* TaIr2Cu in P4/mmm: SevenNet-l3i5 (machine-learned potential) bulk modulus K 279 GPa
* Be1 S1 Se4 Zn4 in R3m, #160: r2SCAN+D4+SOC mean atomic volume 20.8 Å^3/atom
* B2 Ir1 in Pmmn, #59: HSE06 ΔEf -0.16 eV per atom
* Ag1 Cu1 F6 in R-3, #148, (11-20) plane strained biaxially by +1.2%: HISS lowest zone-centre optic mode frequency (negative when imaginary) 112.4 cm-1